Computed values

When IrRu₃ (space group P6₃/mmc) is calculated with LDA (remark: doubtful: it includes the strain energy of another functional's geometry), the alloy formation energy referenced to the P63/mmc phases of ruthenium and iridium is -68.40 meV per atom.